Calculated properties

| Compound | System | Theory | Remark | Result |
|---|---|---|---|---|
| gaseous PtI4 | name: platinum tetraiodide | binary-encounter-Bethe (BEB) theory on Hartree-Fock orbitals with an ωB97M-V threshold | not checked against measurements; its ionization threshold is unsure; Hartree-Fock's electronic state may differ from DFT's | total ionization cross section at an incident electron energy of 70 eV 24.6 Å²; total ionization cross section at an incident electron energy of 100 eV 22.8 Å²; total ionization cross section at an incident electron energy of 200 eV 17.0 Å²; total ionization cross section at an incident electron energy of 500 eV 9.52 Å²; total ionization cross section at an incident electron energy of 1000 eV 5.67 Å² |
| SiBrI2* → SiI2* + Br* on the Si-terminated TaSi2(10-12) surface | - | r2SCAN+rVV10//rev-vdW-DF2 | the same calculation in rev-vdW-DF2 missed its lab check | reaction barrier measured from the adsorbed reactant 0.29 eV |